Computed values

compound & symmetry & case & theory & remark & γ$_{surf}$ [J m⁻²] \\
\hline
ordered Sr$_{0.2}$Ca$_{0.8}$O(010) & C2/m, no. 12 & slab thickness = 3.4 Å & DFT (LDA) & doubtful: it includes the strain energy of another functional's geometry & 1.43 \\
Ge2C & I41/amd & (110) surface, 14.7 Å film & DFT (r2SCAN) & - & 1.25 \\
ordered In$_{0.5}$Al$_{0.5}$Sb(010) & Cm, no. 8 & slab thickness = 8.4 Å & DFT-PBEsol & - & 0.45 \\
PdSc$_{3}$O(100) & I4/mcm, no. 140 & slab thickness = 12.1 Å & SevenNet-l3i5 (machine-learned potential) & - & 0.88 \\
Au3Cu3Ga & P63/m & (0001) surface, 6.7 Å film & vdW-DF3-opt1 & doubtful: it includes the strain energy of another functional's geometry & 1.17 \\
CoFe$_{7}$(110) & Fmmm, no. 69 & slab thickness = 5.9 Å & DFT (r2SCAN) & doubtful & 2.49 \\
InPt$_{2}$Gd(10$\bar{1}$0) & P6$_{3}$/mmc, no. 194 & slab thickness = 7.9 Å & DFT (r2SCAN) & doubtful: it includes the strain energy of another functional's geometry & 1.60 \\
InAu$_{3}$Sb$_{2}$(100) & I4/mmm, no. 139 & slab thickness = 7.9 Å & SOGGA & doubtful: it includes the strain energy of another functional's geometry & 0.84 \\
Ga$_{3}$ZnCa(100) & I$\bar{4}$m2, no. 119 & slab thickness = 4.2 Å & r2SCAN+D4 & - & 1.06 \\
RbKSb2S4 & C2 & (100) surface, 11.4 Å film & AM05 & doubtful: it includes the strain energy of another functional's geometry & 0.24 \\
ZrIr6Al5 & Cmmm & (010) surface, 6.3 Å film & DFT-PBEsol & - & 2.49 \\
In$_{4}$HgAs$_{4}$Se(11$\bar{2}$0) & R3m, no. 160 & slab thickness = 8.6 Å & hybrid DFT (HSE06) & doubtful: it includes the strain energy of another functional's geometry & 0.44 \\